Simulation summary

compound; symmetry; case; experiment; functional; remark; result
S2 Se2 Sn1 W1; -; two-dimensional (2D) nanosheet; -; r2SCAN meta-GGA; -; "lattice constant a 3.395 Å; lattice constant b 6.511 Å; height between the outermost atoms 3.216 Å"
indium monobismuthide; P4/nmm; Lu(In), 12.5% Lu; -; r2SCAN meta-GGA; doubtful: it relaxed to a cell whose proportions differ from the given one's by over 8%; density of states within about 0.4 eV of the Fermi level 0.340 states/eV per atom
Ge1 I4 K2; Fmmm; -; -; HSE06 hybrid DFT; -; "density 3.559 g/cm³; mean distance to the nearest neighbour 3.109 Å; mean distance from K to its 9 nearest neighbours 3.946 Å"
scheelite-type BaMoO4; I41/a; Rh substituting for Mo, 1 in 4; -; r2SCAN meta-GGA; -; substitution energy 8.51 eV
PdNi6; R-3m; -; -; MEAM (force field); -; "shear modulus (Hill average) 81.80 GPa; Young's modulus (Hill average) 214.3 GPa; elastic constant C11 325.7 GPa; elastic constant C12 135.0 GPa; elastic constant C13 109.1 GPa; elastic constant C33 330.8 GPa"
Co1 Hf5 In2 Zr1; Amm2; -; -; BEEF-vdW; -; volume 21.1 Å³ per atom
Ag4 Ca5 Pd1 (110); P4/mmm; 5.1 Å film; -; HSE06 hybrid DFT; doubtful: it includes the strain energy of another functional's geometry; surface energy 0.56 J/m²
Al1 N6 Sc4 Y1; P3m1; -; -; SCAN+rVV10; doubtful: it includes the strain energy of another functional's geometry; energy of formation -2.04 eV per atom
Fe3Co4NiB4; Cm; Mn substituting for Fe (next to 4 B, 5 Co, 3 Fe and 3 Ni), 1 in 9; -; r²SCAN+rVV10; -; "density of states within about 0.4 eV of the Fermi level 0.498 states/eV per atom; spin polarisation near the Fermi level -49.75 %; net spin moment of the cell 39.53 μB; largest spin moment on one atom 2.993 μB"
Sn1 V5; Cmmm; -; -; AM05; doubtful: it includes the strain energy of another functional's geometry; energy of formation -0.03 eV per atom
PuRh3; Pm-3m; -; formation enthalpy -198 kJ/mol, or -0.513 eV/atom (298 K, Knudsen effusion mass spectrometry); r2SCAN meta-GGA; -; energy of formation 0.03 eV per atom
Na2 Se4 Ta1 V1; P-6m2; -; -; GGA-PBEsol; -; "elastic constant C33 117.5 GPa; elastic constant C44 36.79 GPa; Poisson's ratio (Hill average) 0.235; longitudinal speed of sound in a polycrystal 4.432 km/s; transverse speed of sound in a polycrystal 2.608 km/s; elastic Debye temperature 321.5 K"
CrRh2Te4; C2/m; (001) surface, 17.8 Å film; -; r2SCAN meta-GGA; -; "density of states within about 0.2 eV of the Fermi level 0.550 states/eV per atom; spin polarisation near the Fermi level 23.24 %; largest spin moment on one atom 3.426 μB"
Fe3CoNi3; R3m; -; -; MACE-MPA-0 (machine-learned potential); -; "shear modulus (Hill average) 70.17 GPa; Young's modulus (Hill average) 185.8 GPa; elastic constant C11 289.4 GPa; elastic constant C12 119.7 GPa; elastic constant C13 101.5 GPa; elastic constant C33 359.9 GPa"
Ag5 Au1 Zn6; Cmmm; -; -; GGA-PBEsol; -; calculated band gap 0.00 eV
Al2 Au1 Zr1; P4/mmm; Zn(Al), 1 in 16; -; r2SCAN meta-GGA; -; substitution energy 0.42 eV